Calculated properties

| Compound | Symmetry | System | expt. | Method | Remark | Surface energy γ [J/m2] |
|---|---|---|---|---|---|---|
| AuInAsCl | Pmn21 | (100) surface, 4.1 Å film | - | SevenNet-l3i5 (machine-learned potential) | - | 0.1 |
| Al2GaP3 | I-4m2 | (100)-oriented surface, thickness t = 3.9 Å | - | PBEsol | - | 0.8 |
| beta-Co | - | (111)-oriented surface, thickness t = 6.0 Å | Co (Fm-3m): mean surface energy 2.282 J/m² (high temperature, near melting point) | LDA | doubtful: it includes the strain energy of another functional's geometry | 3.0 |
| TlCsClI | P4mm | (110)-oriented surface, thickness t = 13.7 Å | - | MACE-MPA-0+D3(BJ) (machine-learned potential) | - | 0.2 |
| WSiC2 | R3m | (11-20)-oriented surface, thickness t = 9.3 Å | - | PBEsol | - | 2.2 |
| Pt2GeSi | Pmc21 | (010) surface, 18.3 Å film | - | PBE | - | 1.6 |
| SnGaMn | P4/nmm | (100)-oriented surface, thickness t = 6.1 Å | - | MACE-MPA-0 (machine-learned potential) | - | 0.8 |
| HfSi2 | Fddd | (100)-oriented surface, thickness t = 5.1 Å | - | PET-MAD-S 1.6 (machine-learned potential) | - | 2.0 |
| PdTeSe | P3m1 | (11-20) surface, 9.8 Å film | - | BLYP | doubtful: it includes the strain energy of another functional's geometry | 0.4 |
| ordered Hf0.5Zr0.5S2 | P2_1/m | (010)-oriented surface, thickness t = 7.5 Å | - | PBE | doubtful: it includes the strain energy of another functional's geometry | 0.7 |
| BeK4PAs | R3m | (11-20)-oriented surface, thickness t = 8.5 Å | - | LDA | doubtful: it includes the strain energy of another functional's geometry | 0.4 |
| VScGe2Si2 | Amm2 | (010)-oriented surface, thickness t = 7.3 Å | - | PBEsol | - | 1.6 |
| α-Bi | - | (11-20)-oriented surface, thickness t = 11.5 Å | Bi (phase not stated): mean surface energy 0.55 J/m² (523 K) | LDA | doubtful: it includes the strain energy of another functional's geometry | 0.5 |
| alpha-cristobalite SiO2 | P4_12_12 | (001)-oriented surface, thickness t = 7.1 Å | SiO2 (phase not stated): mean surface energy 0.307 J/m² (silica) | PBE | - | 1.9 |
| PVO4 | I-4 | (100)-oriented surface, thickness t = 10.5 Å | - | PET-OMat-S (machine-learned potential) | - | 0.6 |
| LiAlS2 | P3m1 | (11-20) surface, 11.3 Å film | - | rev-vdW-DF2 | doubtful: it includes the strain energy of another functional's geometry | 0.4 |
| ordered In0.8Al0.2As | R3m | (11-20)-oriented surface, thickness t = 4.3 Å | - | RPBE | doubtful: it includes the strain energy of another functional's geometry | 0.3 |
| monoclinic ZrO2 | - | (001)-oriented surface, thickness t = 10.4 Å | ZrO2 (monoclinic, P21/c): mean surface energy 3.4 J/m² (surface enthalpy, anhydrous surface, averaged over facets, calorimetry on nanoparticles) | SevenNet-0 (machine-learned potential) | - | 1.2 |
| fcc Au | - | (001)-oriented surface, thickness t = 8.2 Å | Au (fcc, Fm-3m): mean surface energy 1.4 J/m² | SevenNet-0 (machine-learned potential) | - | 0.9 |
| Mg3F2Br4 | I4/mmm | (100)-oriented surface, thickness t = 11.8 Å | - | PBE | - | 0.1 |
| PtPdTe4 | P21/c | (001) surface, 13.3 Å film | - | PBE | doubtful: it includes the strain energy of another functional's geometry | 0.1 |
| ordered Mg0.25Cd0.75O | Amm2 | (010)-oriented surface, thickness t = 13.0 Å | - | PBEsol | - | 0.8 |
| CdCl2 | Pnnm | (001)-oriented surface, thickness t = 7.8 Å | - | PBEsol | - | 0.2 |
| AlBN2 | P3m1 | (11-20) surface, 7.1 Å film | - | r2SCAN | doubtful: it includes the strain energy of another functional's geometry | 1.2 |
| WGeSi | I4mm | (100)-oriented surface, thickness t = 6.5 Å | - | PBE | doubtful: it includes the strain energy of another functional's geometry | 2.3 |
| zinc-blende CdO | - | (110)-oriented surface, thickness t = 7.3 Å | CdO (Fm-3m): mean surface energy 0.5 J/m² (rough surface enthalpy from heat of dissolution of powder, heat of solution calorimetry) | r2SCAN+D4 | doubtful: it includes the strain energy of another functional's geometry | 1.0 |
| Ni2P | P-62m | (10-10)-oriented surface, thickness t = 15.1 Å | - | PET-OMat-S (machine-learned potential) | - | 1.3 |
| NiFe | P2/m | (001) surface, 14.4 Å film | - | EAM (force field) | - | 1.3 |
| PtAu | P-6m2 | (11-20) surface, 9.7 Å film | - | WC | doubtful: it includes the strain energy of another functional's geometry | 1.6 |
| ordered Zr0.5Ti0.5Si | Pmc2_1 | (010)-oriented surface, thickness t = 10.3 Å | - | PBE | doubtful: it includes the strain energy of another functional's geometry | 2.2 |
| HfSnS4 | I41/a | (110) surface, 4.4 Å film | - | PBE | - | 0.1 |
| KBiS2 | R-3m | (10-10) surface, 10.8 Å film | - | PET-OMat-S (machine-learned potential) | - | 0.5 |